When a surface Ni atom (bonded to 6 Al and 4 Ni, and to 2 C of the adsorbate; level with the adsorbate-free surface's top heavy atom) beside intact adsorbed hexafluoroacetylacetone (enol) on bare NiAl(110) (coverage 1.08 per nm²) is calculated with PBEsol ΔSCF on r2SCAN+rVV10 geometries (remark: its lab check passed, but had no case like this), the EB(Ni 2p3/2) (EF = 0, calibrated to one experimental line) is 853.21 eV and the Ni 2p3/2 relative binding energy (substrate line set to zero) is 0.34 eV.

We ran PBEsol ΔSCF on r2SCAN+rVV10 geometries on a surface Ni atom (bonded to 4 Si, and to S of the adsorbate; 0.2 Å above the adsorbate-free surface's top heavy atom) beside intact adsorbed MeSH on clean (010) face of orthorhombic NiSi (Pnma, shortest axis b) (areal coverage of 0.89 per square nanometer) (remark: its lab check passed, but had no case like this; the thin slab distorts; the surface is metastable, as it has a lower form; its calibration, in a metal, may not carry over; at best metastable, as a reacted form is lower) and found that its EB(Ni 2p3/2) (EF = 0, calibrated to one experimental line) is 853.04 eV.